rhombohedral MgLa2SiO6 (R-3), -3.6% biaxial strain in (0001), no Poisson relaxation | AM05 | calculated E_g^dir 3.724 eV
monoclinic VF3 (C2/m) | HSE06+D3(BJ) | largest single-site spin moment (m_max) 1.640 Bohr magnetons